Simulation summary

the reaction (EtCp)* → CH3CH2CCHCHCHCH* on Co/Si-terminated CoSi2(110) by harmonic transition-state theory on rev-vdW-DF2 (remark: this method missed its lab check on barriers) -> log10(k_1/s⁻¹), forward step, T = 200 °C 4.5, log10(k_1/s⁻¹), forward step, T = 300 °C 5.8, log10(k_1/s⁻¹), forward step, T = 400 °C 6.8, log10(k_−1/s⁻¹), reverse step, T = 300 °C 6.9
the reaction Ru(PhEt)(chd)* → Ru(cyclo[C(CH2CH2)CHCHCHCHCH])(chd)* + H* on Ru(10-15) precovered with 5.9 O per nm², 1.69 nm² cell, PhEt: ethylbenzene, chd: 1,3-cyclohexadiene by harmonic transition-state theory on r2SCAN+rVV10//rev-vdW-DF2 (remark: the same calculation in rev-vdW-DF2 missed its lab check on clean surfaces' barriers; a bond is so stretched that an adsorbate may be little more than its pieces; the layer rearranges into a higher form than its reference, and a lower one may exist; the search may have missed a lower arrangement of the layer; may be too fast, as any rise to the separated fragments isn't counted) -> log10(k_1/s⁻¹), forward step, T = 200 °C 6.8, log10(k_1/s⁻¹), forward step, T = 300 °C 7.8, log10(k_1/s⁻¹), forward step, T = 400 °C 8.5
the reaction Ni(iPr-amd)2* → Ni(CH3CH(CH3)NC(CH3)NC(CH3)CH3)(iPr-amd)* + H* on Al/Ni-terminated NiAl(110) precovered with 2.4 CH3 per nm², 1.64 nm² cell, iPr-amd: N,N'-diisopropylacetamidinate by harmonic transition-state theory on RPBE//rev-vdW-DF2 (remark: the barrier may be far too high, as the path may not begin at the reactant's lowest pose; the surface itself rearranges; may be too fast, as any rise to the separated fragments isn't counted; the reactant is unbound in this method, so this means little) -> log10(k_1/s⁻¹), forward step, T = 200 °C 6.9, log10(k_1/s⁻¹), forward step, T = 300 °C 8.2, log10(k_1/s⁻¹), forward step, T = 400 °C 9.1
the reaction N2O* → N2* + O* on Mo(110) precovered with 10.7 CO per nm², 1.12 nm² cell by harmonic transition-state theory on rev-vdW-DF2 (remark: this method missed its lab check on clean surfaces' barriers; an adsorbed state may be short-lived; the layer rearranges into a higher form than its reference, and a lower one may exist) -> log10(k_1/s⁻¹), forward step, T = 200 °C 11.4, log10(k_1/s⁻¹), forward step, T = 300 °C 11.7, log10(k_1/s⁻¹), forward step, T = 400 °C 11.9
dissociation of adsorbed SiHF into adsorbed SiF and H on Ni/Si-terminated NiSi(010) (b < a < c setting) by harmonic transition-state theory on r2SCAN+rVV10//rev-vdW-DF2 (remark: the same calculation in rev-vdW-DF2 missed its lab check on barriers) -> log10(k_1/s⁻¹), forward step, T = 200 °C 8.6, log10(k_1/s⁻¹), forward step, T = 300 °C 9.5, log10(k_1/s⁻¹), forward step, T = 400 °C 10.1, base-10 logarithm of the per-site reverse rate constant in s⁻¹ at 300 °C and unit coverages 6.9
reaction Al(MeCp)(CH3)2* → Al(MeCp)(CH3)* + CH3* on Al-terminated D023-ZrAl3(110) by harmonic transition-state theory on rev-vdW-DF2 (remark: this method missed its lab check on barriers; no saddle was found on the path) -> log10(k_1/s⁻¹), forward step, T = 200 °C 13.0, log10(k_1/s⁻¹), forward step, T = 300 °C 13.0, log10(k_1/s⁻¹), forward step, T = 400 °C 13.1, base-10 logarithm of the per-site reverse rate constant in s⁻¹ at 300 °C and unit coverages 10.8, base-10 logarithm of the reactive sticking coefficient at 300 °C 0.0
reaction Al(iPr-amd)(CH3)2* → Al(iPr-amd)(CH3)* + CH3* on Al/Cu-terminated η2-CuAl(001) (axes b < c < a), iPr-amd: N,N'-diisopropylacetamidinate by harmonic transition-state theory on RPBE//rev-vdW-DF2 (remark: the reactant is unbound in this method, so this means little) -> log10(k_1/s⁻¹), forward step, T = 200 °C 13.0, log10(k_1/s⁻¹), forward step, T = 300 °C 13.1, log10(k_1/s⁻¹), forward step, T = 400 °C 13.1
reaction Al(N(CH3)2)3* → Al(N(CH3)2)2* + N(CH3)2* on Al/Sc-terminated Al3Sc(111) precovered with 2.0 (MeCp) per nm², in-plane cell area 2.03 nm² by harmonic transition-state theory on rev-vdW-DF2 (remark: this method missed its lab check on clean surfaces' barriers; the surface itself rearranges; may be too fast, as any rise to the separated fragments isn't counted) -> log10(k_1/s⁻¹), forward step, T = 200 °C 7.7, log10(k_1/s⁻¹), forward step, T = 300 °C 8.6, log10(k_1/s⁻¹), forward step, T = 400 °C 9.3, log10 of the reactive sticking coefficient at 300 °C, neglecting site blocking by the layer 0.0
hydrogen transfer to the surface (SiH2Cl2* → SiHCl2* + H*) on Si-terminated C54-TiSi2(111) with an initial F adatom density of 15.4 nm⁻², in-plane cell area 1.36 nm² by harmonic transition-state theory on rev-vdW-DF2 (remark: this method missed its lab check on clean surfaces' barriers; the surface itself rearranges; the layer rearranges into a lower form than its reference; the layer has a lower arrangement that the search missed; counts from the reactant's rearranged layer; may include a further rebuilding of the surface; may be too fast, as any rise to the separated fragments isn't counted) -> log10(k_1/s⁻¹), forward step, T = 200 °C -3.1, log10(k_1/s⁻¹), forward step, T = 300 °C -0.5, log10(k_1/s⁻¹), forward step, T = 400 °C 1.4
reaction Al(CH3CH(CH2)CH3)3* → Al(CH3CH(CH2)CH3)2* + CH3CH(CH2)CH3* on Al-terminated RuAl(100) precovered with 1.9 acac per nm², 1.61 nm² cell, acac: acetylacetonate by harmonic transition-state theory on r2SCAN+rVV10//rev-vdW-DF2 (remark: the same calculation in rev-vdW-DF2 missed its lab check on clean surfaces' barriers; the barrier may be too high, as the path starts above the reactants' lowest state; only an estimate, as no saddle converged; may be too fast, as any rise to the separated fragments isn't counted) -> log10(k_1/s⁻¹), forward step, T = 200 °C 2.3, log10(k_1/s⁻¹), forward step, T = 300 °C 4.0, log10(k_1/s⁻¹), forward step, T = 400 °C 5.2
the reaction Mo((CH3)3CN)2(HN(CH3)2)(NH)* → Mo((CH3)3CN)2(NH)* + HN(CH3)2* on Mo/N-terminated β-Mo2N(001) by harmonic transition-state theory on rev-vdW-DF2 (remark: this method missed its lab check on barriers) -> log10(k_1/s⁻¹), forward step, T = 200 °C 8.9, log10(k_1/s⁻¹), forward step, T = 300 °C 9.6, log10(k_1/s⁻¹), forward step, T = 400 °C 10.1
reaction Ir(C2H4)2(acac)* + H* → Ir(C2H4)2* + Hacac* on Ir(100), Hacac: acetylacetone (enol), acac: acetylacetonate by harmonic transition-state theory on rev-vdW-DF2 (remark: this method missed its lab check on barriers; the saddle is only one stage's, and another may be higher; DFT didn't follow the whole path; an earlier saddle may be higher) -> log10 k_fwd (s⁻¹ per site, unit coverages) at 200 °C 3.1, log10 k_fwd (s⁻¹ per site, unit coverages) at 300 °C 4.8, log10 k_fwd (s⁻¹ per site, unit coverages) at 400 °C 6.0
the reaction CH2NH* → CHNH* + H* on Al/Cu-terminated θ-CuAl2(101) by harmonic transition-state theory on RPBE//rev-vdW-DF2 -> log10(k_1/s⁻¹), forward step, T = 200 °C 3.1, log10(k_1/s⁻¹), forward step, T = 300 °C 4.9, log10(k_1/s⁻¹), forward step, T = 400 °C 6.3, base-10 logarithm of the per-site reverse rate constant in s⁻¹ at 300 °C and unit coverages 7.0, base-10 logarithm of the reactive sticking coefficient at 300 °C -5.1
reaction HfCpN* + H* → HfN* + CpH* on Hf/N-terminated HfN(100) by harmonic transition-state theory on optB88-vdW//rev-vdW-DF2 (remark: the same calculation in rev-vdW-DF2 missed its lab check on barriers; the saddle is only one stage's, and another may be higher; DFT didn't follow the whole path) -> log10 k_fwd (s⁻¹ per site, unit coverages) at 200 °C -10.4, log10 k_fwd (s⁻¹ per site, unit coverages) at 300 °C -6.4, log10 k_fwd (s⁻¹ per site, unit coverages) at 400 °C -3.6, base-10 logarithm of the per-site reverse rate constant in s⁻¹ at 300 °C and unit coverages 4.8
ligand loss from adsorbed Al(N(CH3)3) yielding one Al adatom and adsorbed N(CH3)3 on Al-terminated Ni2Al3(10-11) by harmonic transition-state theory on RPBE//rev-vdW-DF2 -> log10(k_1/s⁻¹), forward step, T = 200 °C 7.0, log10(k_1/s⁻¹), forward step, T = 300 °C 8.2, log10(k_1/s⁻¹), forward step, T = 400 °C 9.0, base-10 logarithm of the per-site reverse rate constant in s⁻¹ at 300 °C and unit coverages 10.5
reaction Rh(EtCp)(CO)2* → Rh(CO)2* + (EtCp)* on Rh(111) precovered with 1.3 (EtCp) per nm², in-plane cell area 1.57 nm² by harmonic transition-state theory on RPBE//rev-vdW-DF2 (remark: only an estimate, as no saddle converged; may be too fast, as any rise to the separated fragments isn't counted) -> log10(k_1/s⁻¹), forward step, T = 200 °C -4.4, log10(k_1/s⁻¹), forward step, T = 300 °C -1.5, log10(k_1/s⁻¹), forward step, T = 400 °C 0.6, log10 of the reactive sticking coefficient at 300 °C, neglecting site blocking by the layer -11.9
reaction Ni(PF3)* → Ni* + PF3* on Ni-terminated δ-Ni2Si(100) (axes b < a < c) precovered with 15.3 Si per nm², in-plane cell area 1.05 nm² by harmonic transition-state theory on r2SCAN+rVV10//rev-vdW-DF2 (remark: the same calculation in rev-vdW-DF2 missed its lab check on clean surfaces' barriers) -> log10(k_1/s⁻¹), forward step, T = 200 °C 1.1, log10(k_1/s⁻¹), forward step, T = 300 °C 3.3, log10(k_1/s⁻¹), forward step, T = 400 °C 4.9, base-10 logarithm of the per-site reverse rate constant in s⁻¹ at 300 °C and unit coverages 10.3
CH3C(CH)CH3(ads) → CH3CCH3(ads) + CH(ads) on Mo/Si-terminated t-MoSi2(110) by harmonic transition-state theory on optB88-vdW//rev-vdW-DF2 (remark: the same calculation in rev-vdW-DF2 missed its lab check on barriers; the barrier may be too low, as DFT didn't follow the whole path) -> log10(k_1/s⁻¹), forward step, T = 200 °C 7.5, log10(k_1/s⁻¹), forward step, T = 300 °C 8.6, log10(k_1/s⁻¹), forward step, T = 400 °C 9.5, base-10 logarithm of the per-site reverse rate constant in s⁻¹ at 300 °C and unit coverages 3.5
reaction Sc(CH3C(O)CHC(CH2)O)(acac)2* → Sc(acac)2* + CH3C(O)CHC(CH2)O* on Sc/Si-terminated ScSi(010) (axes c < a < b), acac: acetylacetonate by harmonic transition-state theory on r2SCAN+rVV10//rev-vdW-DF2 (remark: the same calculation in rev-vdW-DF2 missed its lab check on barriers; the saddle has no imaginary mode on a rigid slab) -> log10(k_1/s⁻¹), forward step, T = 200 °C 2.7, log10(k_1/s⁻¹), forward step, T = 300 °C 4.5, log10(k_1/s⁻¹), forward step, T = 400 °C 5.7, base-10 logarithm of the per-site reverse rate constant in s⁻¹ at 300 °C and unit coverages -3.6
bond scission in Ta(CH3O)(NH2)* to give Ta(CH3O)* and NH2* on the N-terminated ε-TaN(10-11) slab by harmonic transition-state theory on r2SCAN+rVV10//rev-vdW-DF2 (remark: the same calculation in rev-vdW-DF2 missed its lab check on barriers) -> log10(k_1/s⁻¹), forward step, T = 200 °C 5.8, log10(k_1/s⁻¹), forward step, T = 300 °C 7.1, log10(k_1/s⁻¹), forward step, T = 400 °C 8.0, base-10 logarithm of the per-site reverse rate constant in s⁻¹ at 300 °C and unit coverages 6.1